Calculated properties

formula & symmetry & system & functional & result \\
\hline
Nb4V2C3 & - & film, in (10-10) orientation,, approximately 9 Å in thickness, {11-20}-oriented in the parent hexagonal frame, tantalum in place of the outermost niobium & DFT (r2SCAN) & density of states within about 0.2 eV of the Fermi level 0.490 states/eV per atom; spin polarisation near the Fermi level 6.59 %; largest spin moment on one atom 1.049 μB \\
Y3PdAl5 & P-62m, No. 189 & (10-10) slab, slab thickness = 18.1 Å & DFT (r2SCAN) & density of states within about 0.2 eV of the Fermi level 0.524 states/eV per atom \\